{"formula": "bare (100)-oriented germanium surface with asymmetric dimers in a primitive (2×2) pattern", "case": "F atom (bonded to W, and to Ge of the surface) of intact adsorbed WF6, coverage 0.78 × 10¹⁴ cm⁻²", "xc": "PBEsol ΔSCF on r2SCAN+rVV10 geometries", "remark": "not checked against measurements; partly dissociated, with a bond stretched by over 18%", "F 1s binding energy minus that of F bonded to W in gaseous WF6 [eV]": -3.91}
{"formula": "SiO2/GaN(1-100) stack", "case": "Si atom (bonded to 3 O at 1.62 to 1.65 Å and 1 Si at 2.41 Å; 1.3 Å from the defect's centre; 3.6 Å into the amorphous SiO2 from the interface) at an O vacancy (charge 0; 4.3 Å into the amorphous SiO2 from the interface) in a stack", "xc": "hybrid DFT (HSE06)", "remark": "one small model of the interface", "silicon partial atomic charge (IAO scheme, ground state) [e]": 1.41}
{"formula": "R3m InGaZnO4 with Si substituted for 4% of the Ga atoms (4.9×10²⁰ cm⁻³)", "case": "gallium and zinc occupying different crystal layers, neutral dopant superlattice, r2SCAN cell parameters of the undoped host, SOC excluded", "xc": "LAK on r2SCAN geometries", "remark": "not checked against measurements", "no. of mobile electrons per dopant atom": 1}
{"formula": "a-In–Ga–Zn–O with cation ratio In:Ga:Zn = 1:1:4", "case": "O atom (neighbours Zn at 1.99 Å (which has 4 O), Zn at 2.07 Å (3 O), In at 2.11 Å (5 O), In at 2.22 Å (6 O); 3.22 Å from the defect) at an O vacancy (charge 0; the missing O was bonded to 4 Zn; nearest metals Zn at 1.6 Å, Zn at 1.7 Å, Zn at 1.8 Å, Zn at 1.8 Å and Ga at 3.5 Å), broadening of 1 eV, energy axis shifted so the ZnO peak matches experiment", "xc": "r2SCAN with a full core hole", "remark": "such values missed their lab check; a learned potential made the glass", "X-ray absorption onset E_onset at the O K edge (0.25 Mb criterion) [eV]": 531.73, "centre of gravity of the oxygen K-edge X-ray absorption spectrum over 528–548 eV [eV]": 538.51, "energy of the 1st of 3 peaks in the oxygen K-edge X-ray absorption spectrum [eV]": 533.1, "O K-edge absorption peak energy (2nd of 3 peaks) [eV]": 540.4, "position of the 3rd of 3 oxygen K-edge X-ray absorption peaks [eV]": 542.8}
{"formula": "NbN", "sg": "P-6m2", "case": "Ga migration by the vacancy mechanism, on N's site, paired with a vacancy of N", "xc": "optB86b-vdW on r2SCAN geometries", "remark": "the same calculation in r2SCAN missed its lab check", "activation energy of diffusion at a fixed vacancy concentration [eV]": 2.68}
{"formula": "bilayer of MoSiGeN4 (N-Si-N-Mo-N-Ge-N from the bottom) on MoSiGeN4 (N-Ge-N-Mo-N-Si-N from the bottom) in AbBcBbA CbBaBbC stacking", "case": "stacking notation starts at the bottom, capitals mark anions", "xc": "r2SCAN+rVV10", "remark": "not checked against measurements", "relative energy with respect to AbBcBbA BaAcAaB stacking [meV per unit cell]": 49.41, "d_int (distance between the layers' facing atomic planes) [Å]": 3.126, "rigid-layer shear (C) mode frequency [cm⁻¹]": 8.8, "rigid-layer breathing mode frequency [cm⁻¹]": 28.8}
{"formula": "HF + Hf(OH)3(OHfF3) → HfF4 + Hf(OH)4 (in water)", "case": "non-ionized species at 1 mol·L⁻¹ in pure water, solvent not modeled explicitly", "xc": "LC-ωPBE-D3(BJ)/SMD//B3LYP-D4", "remark": "checked against only a few measurements; the continuum hydrates HF too weakly", "change in Gibbs energy on reaction at 25 °C [kJ/mol]": -33.6}
{"formula": "a-InGaO (In:Ga = 2:1)", "case": "Ga atom (bonded to 4 O; 2.83 Å from the defect) at interstitial H (charge -1; as H on metal; nearest metals In at 1.8 Å, Ga at 2.5 Å, Ga at 2.8 Å, Ga at 2.9 Å and Ga at 3.0 Å)", "xc": "DFT (r2SCAN)", "remark": "such values missed their lab check; a learned potential made the glass; usually not the lowest form at this charge; includes a lasting rearrangement of the glass", "⁷¹Ga quadrupole coupling constant (C_Q) [MHz]": 20.4, "asymmetry parameter η of the electric field gradient tensor": 0.51}
{"formula": "adsorbed SiHCl2 on the Si-terminated CoSi2(111) slab with a preadsorbed acac coverage of 3.4 nm⁻²", "case": "1.49 nm² cell, acac: acetylacetonate", "xc": "rev-vdW-DF2", "remark": "the surface itself rearranges; the layer has a lower arrangement that the search missed", "shortest bond from adsorbate Si to surface Si [Å]": 2.33, "largest Cl-Si bond length inside the adsorbate [Å]": 2.15, "internal Si-H bond length of the adsorbate [Å]": 1.46}
{"formula": "bare NiSi(010), in the setting Pnma, whose b is the shortest axis", "case": "intact adsorbed ZrCp(NMe2)3, coverage 0.44 per nm²", "xc": "r2SCAN on r2SCAN+rVV10 geometries", "remark": "the thin slab distorts; the surface is metastable, as it has a lower form; partly dissociated, with a bond stretched by over 18%", "adsorbate-modified work function [eV]": 3.69}
{"formula": "CuAu-I ordered GaInAs2", "case": "rhenium at the gallium position (Re_Ga), ordered alloy, lowest-energy configuration for each charge state", "xc": "DD-r2SCAN", "remark": "not checked against measurements", "minimum principal component of the elastic dipole tensor, charge state +1, Fermi level at the valence band maximum (positive for expansion) [eV]": -1.2, "middle eigenvalue of the elastic dipole tensor, charge state +1, E_F at the valence band maximum (positive for lattice expansion) [eV]": 1.1, "most positive principal value of the elastic dipole tensor for charge state +1, Fermi level pinned at the VBM (positive for an expansive defect) [eV]": 1.1}
{"formula": "8 ML WS2 in the AbA BcB CaC AbA BcB CaC AbA BcB stacking arrangement", "case": "stacking notation starts at the bottom, capitals mark anions", "xc": "rev-vdW-DF2", "remark": "not checked against measurements; this method probably binds layers somewhat too strongly", "interlayer binding energy E_b per interface [meV/Å²]": 22.61}
{"formula": "InGaZnO4 (amorphous, quench rate = 270 K/ps)", "case": "O atom (of a hydroxyl; neighbours Ga at 1.85 Å (which has 4 O), Ga at 1.99 Å (5 O); H at 0.982 Å; 0.98 Å from the defect) at interstitial H (charge +1; as a hydroxyl; nearest metals Ga at 2.3 Å, Zn at 2.5 Å, Zn at 2.6 Å, Ga at 2.6 Å and Zn at 2.8 Å), broadening of 1 eV, energy axis shifted so the ZnO peak matches experiment", "xc": "r2SCAN with half a core hole", "remark": "not checked against measurements; a learned potential made the glass; includes a lasting rearrangement of the glass", "maximum cross-section σ_max of the 1st of 4 O K-edge absorption peaks [Mb]": 1.05, "absolute height of the 2nd of 4 peaks in the oxygen K-edge absorption spectrum [Mb]": 1.20, "oxygen K-edge X-ray absorption cross section at peak 3 of 4 [Mb]": 0.73, "O K-edge XAS peak cross-section (peak 4 of 4) [Mb]": 0.73}
{"formula": "non-crystalline TeO2", "case": "reaction Te-O + NH3 → Te-NH2 + H-O of one molecule with one Te-O bond, one representative site, d(Te–O) = 1.99 Å, ∠Te–O–Te = 123°, attacked Te bound to 4 O, leaving O to 2 Te", "xc": "r2SCAN+rVV10", "remark": "this method missed its lab check on reaction energies; a learned potential made the glass; other bonds change too; the attacked bond doesn't fully break", "energy change on reaction, starting from the free gas and the gas-free glass (negative when favoured) [eV]": 0.70}
{"formula": "−3.0% biaxially strained Si(001)-2×1 with H termination", "case": "neutral Ga atom on Si's site, 2.22 nm² supercell", "xc": "r2SCAN+rVV10", "remark": "its k-points omit Γ, so the gap may be too wide", "highest occupied level of the slab (with Ga in the top atomic layer, without that site's H, relative to vacuum) [eV]": -4.82}
{"formula": "aqueous cleavage of the Si-Si bond of Si(OH)3-SiH2CH3 (a cluster model of carbon-doped silicon) by HF", "case": "associative pathway, 3 additional explicit waters, etchant concentration 1 mol/L", "xc": "ωB97M-V/C-PCM//B3LYP-D4", "remark": "this method missed its lab check", "largest free energy barrier at 25 °C measured from the reactants or any preceding minimum [kJ/mol]": 111.0, "log10 of the per-bond transition state theory rate in s⁻¹ at 25 °C in 1 M etchant": -6.6}
{"formula": "oxygen vacancy in amorphous mixed In–Ga oxide, metal ratio In:Ga = 1:2", "case": "180-atom model no. 4", "xc": "r2SCAN + transition-state theory", "remark": "a learned potential made the glass; not checked against measurements; corrected for the glass's own relaxation", "lg(D / cm² s⁻¹) at 100 °C for q = +2": -17.0}
{"formula": "amorphous Si3N4 bearing 4.3 NH2 groups and 4.3 NH groups per square nanometer", "case": "N atom (in a molecule with no bond to the surface; bonded to H and 2 Si) of intact adsorbed SiMe3(NHSiMe3), coverage 0.86 × 10¹⁴ cm⁻²", "xc": "PBEsol ΔSCF on r2SCAN+rVV10 geometries", "remark": "its lab check passed, but had no case like this; one small patch, and a learned potential made the glass; the surface is metastable, as it has a lower form", "E_B(N 1s) (adsorbate-free surface E_vac = 0, calibrated to one experimental line) [eV]": 401.50, "N 1s relative binding energy (substrate line set to zero) [eV]": 0.34}
{"formula": "gaseous Si(NMe2)3(OMe)", "case": "name: tris(dimethylamino)(methoxy)silane", "xc": "binary-encounter-Bethe (BEB) theory on G0W0 levels//ωB97X-D3(BJ)", "remark": "not checked against measurements", "electron energy at which the ionization cross section peaks [eV]": 74}
{"formula": "cubic scandium oxide", "case": "magnesium at the scandium position neighboring an oxygen monovacancy (Mg_Sc–V_O), Sc site (6 × O, 2.08–2.16 Å), q = +1", "xc": "DFT (r2SCAN)", "Bader charge of one O atom 4.5 Å from the defect center [e]": -1.36, "Bader charge of one Sc atom 4.5 Å from the defect center [e]": 2.07, "Bader charge of one O atom 4.7 Å from the defect center [e]": -1.35, "Bader charge of one Sc atom 5.1 Å from the defect center [e]": 2.08, "Bader charge of one O atom 5.1 Å from the defect center [e]": -1.35}
{"formula": "hexagonal tantalum nitride", "sg": "P-62m", "case": "magnesium at the tantalum position (Mg_Ta), most favorable crystallographically distinct site", "xc": "DFT (r2SCAN)", "remark": "not checked against measurements; may not be converged with the cell's size", "solution energy of Mg relative to bulk Mg and bulk Ta [eV]": 0.47}
{"formula": "rutile TiO2 with 1 Pb for Ti and 2 interstitial H in 16 formula units", "case": "lowest arrangement found, stress-free, space group P1", "xc": "DD-PBE0 on r2SCAN+rVV10 geometries", "remark": "not checked against measurements; the rutile cell can't hold a distortion that may lower it", "computed E_gap [eV]": 1.80}
{"formula": "hydroxylated monoclinic HfO2(-111), with 2.3 terminal OH, 2.3 bridging OH and 2.3 H2O per nm²", "case": "recoil ejection of OH from the surface, center-of-mass impulse on OH along the outward normal, with its O atom 0.56 Å below the highest atom and 1 O-Hf bond to the substrate, cell area 1.31 nm², T = 0 K", "xc": "DFT (r2SCAN)", "O–Hf bond length to the surface before the recoil [Å]": 2.08, "intra-group O-H bond length in the unkicked structure [Å]": 0.96, "net Bader (AIM) charge on the group in the pre-recoil state [e]": -0.69, "atoms-in-molecules (AIM) charge on the kicked O before the impulse [e]": -1.28, "mean Bader charge on the bonded Hf neighbors before the kick [e]": 2.63}
{"formula": "c-silicon", "case": "platinum on a lattice site neighboring zinc on a lattice site (Pt_Si–Zn_Si), charge state 0", "xc": "DFT (r2SCAN)", "remark": "such values missed their lab check; one k-point can split like atoms by about 0.3 eV; the frozen core may make Si's shifts 10 to 20% too large", "initial-state Si 2p core-level binding energy shift relative to the pristine crystal for an atom 2.8 Å from the defect center [eV]": -0.30, "initial-state Si 2p core-level shift (CLS) in binding energy vs. pristine bulk, mean over 2 atoms 2.9 Å from the defect centre [eV]": -0.30, "initial-state Si 2p core-level shift (CLS) in binding energy vs. pristine bulk, mean over 3 atoms 3.1 Å from the defect centre [eV]": 0.33, "initial-state Si 2p core-level shift (CLS) in binding energy vs. pristine bulk, mean over 2 atoms 4.0 Å from the defect centre [eV]": -0.12, "initial-state Si 2p core-level shift (CLS) in binding energy vs. pristine bulk, mean over 5 atoms 4.1 Å from the defect centre [eV]": 0.00, "initial-state Si 2p core-level shift (CLS) in binding energy vs. pristine bulk, mean over 3 atoms 4.6 Å from the defect centre [eV]": -0.01}